Calculated properties

1. galena (PbS) [Fm-3m, no. 225], interstitial O atom (O(i)): r2SCAN+rVV10 Bader charge on O for defect charge state q = 0 -1.18 e, Bader charge on O for defect charge state q = -2 -1.23 e